Simulation summary

InB4As5 (Imm2) by PET-MAD-S 1.6 (machine-learned potential) => Hill shear modulus 82.43 GPa, VRH-averaged elastic modulus E 197.7 GPa, maximum phonon frequency at Γ (simulation cell) 675.1 1/cm, Poisson's ratio (Hill) 0.199, empirical Vickers hardness estimate 12.45 GPa, v$_{L}$ (polycrystal) 6.289 km s⁻¹
WRu$_{3}$Si$_{4}$ (R3, no. 146) by SevenNet-l3i5 (machine-learned potential) => Hill shear modulus 61.63 GPa, VRH-averaged elastic modulus E 165.2 GPa, elastic stiffness constant C$_{11}$ 283.5 GPa, elastic stiffness constant C$_{12}$ 154.2 GPa, elastic stiffness constant C$_{13}$ 99.21 GPa, elastic stiffness constant C$_{33}$ 280.6 GPa
ordered Mg$_{0.75}$Cd$_{0.25}$O (P4/nmm, no. 129) by SevenNet-0 (machine-learned potential) => Hill shear modulus 68.16 GPa, VRH-averaged elastic modulus E 178.4 GPa, elastic stiffness constant C$_{11}$ 270.4 GPa, elastic stiffness constant C$_{12}$ 101.9 GPa, elastic stiffness constant C$_{13}$ 110.4 GPa, elastic stiffness constant C$_{33}$ 217.4 GPa
ordered Ti$_{2}$CS$_{0.5}$Se$_{0.5}$ (P-6m2, no. 187) by MACE-MPA-0 (machine-learned potential) => Hill shear modulus 123.8 GPa, VRH-averaged elastic modulus E 298.4 GPa, elastic stiffness constant C$_{11}$ 341.3 GPa, elastic stiffness constant C$_{12}$ 82.90 GPa, elastic stiffness constant C$_{13}$ 90.87 GPa, elastic stiffness constant C$_{33}$ 308.2 GPa